HISS+SOC predicts that YBi3S4Se2 (space group Pm, #6) (remark: doubtful: it includes the strain energy of another functional's geometry) has an excess enthalpy over a mechanical mixture of R-3m Bi2S2Se and R-3m Y2S2Se of -6.601 meV/atom.